First-principles data

Calculations on an N atom (in C4H14N3Zr; bonded to 2 H and Zr; accepting an H bond from O) of the adsorbed product of the step O-Zr(NMe2)3* + NH3 → O-Zr(NH2)(NMe2)2* + HNMe2 (earlier: Zr(NMe2)4 binds at O-H and loses NMe2 as HNMe2) on (101)-oriented α-cristobalite SiO2 with a single-silanol surface concentration of 4.9 × 10¹⁴ cm⁻² (coverage 0.61 per nm²) with r2SCAN ΔSCF on r2SCAN+rVV10 geometries (remark: not checked against measurements; the product may have lower forms) yield a ΔBE(N 1s) vs. gas-phase NH3 (reference N bonded to 3 H) of -2.20 eV, an initial-state contribution to the N 1s core-level shift relative to N bonded to 3 H in gas-phase NH3 of 0.10 eV and a final-state relaxation contribution to the N 1s chemical shift from nitrogen bonded to 3 hydrogen atoms in the free NH3 molecule of -2.30 eV.